Crystal & Symmetry & System & Theory & Average DOS within approximately ±0.4 eV of the Fermi level [states/eV per atom] \\
\hline
MoSn2 & I4/mcm & neutral Mo-on-Sn antisite, 24-atom cell & MS-B86bl & 0.575 \\